First-principles data

At the HSE06@PBE level, trigonal GeSiO4 (space group P321, #150) (-2.4% (0001) biaxial strain, out-of-plane dimension fixed) shows a calculated min. direct gap of 6.064 eV.